Calculated properties

Q: What does RPBE give for Ga segregated at the Σ3 (112)[1-10] symmetric tilt grain boundary in fcc Al (one solute atom per 0.78 nm²) (remark: the same calculation in r2SCAN missed its lab check)?
A: The impurity segregation energy from substitutional solution in bulk aluminum, energetically most favourable site (negative if bound) is -0.13 eV.